PET-MAD-S 1.6 (machine-learned potential) predicts that Ru4IrCu3Al6 (space group Amm2) has a V/N of 13 Å³/atom.